{"compound": "cubic IrMnNbRu", "space_group": "F-43m", "system": "under biaxial strain of -0.5% in the (111) plane", "method": "PET-OMat-S (machine-learned potential)", "remark": "without LO-TO splitting", "highest-frequency Γ mode without LO–TO splitting [cm-1]": 220}
{"compound": "Bi2O2Se", "space_group": "I4/mmm", "system": "+3% biaxial strain in the (100) plane, other dimensions held", "method": "LDA", "remark": "without LO-TO splitting", "highest-frequency Γ mode without LO–TO splitting [cm-1]": 419}
{"compound": "tetragonal IrNi4", "space_group": "I4/m", "method": "r2SCAN", "remark": "without LO-TO splitting", "highest-frequency Γ mode without LO–TO splitting [cm-1]": 254}
{"compound": "monoclinic Fe2NaSe4Tl", "space_group": "C2", "method": "r2SCAN", "remark": "doubtful: it relaxed to a cell whose proportions differ from the given one's by over 8%; without LO-TO splitting", "highest-frequency Γ mode without LO–TO splitting [cm-1]": 297}
{"compound": "anti-rutile NTi2", "system": "-0.75% [110] uniaxial strain", "method": "PET-OMat-S (machine-learned potential)", "remark": "without LO-TO splitting", "highest-frequency Γ mode without LO–TO splitting [cm-1]": 635}
{"compound": "cubic Cu4InLu", "space_group": "F-43m", "system": "under biaxial strain of +2.4% in the (001) plane", "method": "r2SCAN", "remark": "without LO-TO splitting", "highest-frequency Γ mode without LO–TO splitting [cm-1]": 266}
{"compound": "monoclinic PtS3SeSn", "space_group": "Cm", "system": "+1% [001] uniaxial strain", "method": "r2SCAN+D3(BJ)", "remark": "without LO-TO splitting", "highest-frequency Γ mode without LO–TO splitting [cm-1]": 332}
{"compound": "TaAl2F8", "space_group": "C2/m", "method": "rVV10", "remark": "without LO-TO splitting", "highest-frequency Γ mode without LO–TO splitting [cm-1]": 799}
{"compound": "triclinic Cs2Hg3Pb2S8", "space_group": "P-1", "method": "PBEsol", "remark": "without LO-TO splitting", "highest-frequency Γ mode without LO–TO splitting [cm-1]": 336}
{"compound": "monoclinic BaN2Sr4Te2", "space_group": "C2/m", "method": "MACE-MPA-0 (machine-learned potential)", "remark": "without LO-TO splitting", "highest-frequency Γ mode without LO–TO splitting [cm-1]": 373}
{"compound": "trigonal ordered Ga0.875Al0.125S", "space_group": "P3m1", "method": "PET-MAD-S 1.6+D3(BJ) (machine-learned potential)", "remark": "without LO-TO splitting", "highest-frequency Γ mode without LO–TO splitting [cm-1]": 446}
{"compound": "CoN", "space_group": "F-43m", "method": "LDA", "remark": "without LO-TO splitting", "highest-frequency Γ mode without LO–TO splitting [cm-1]": 669}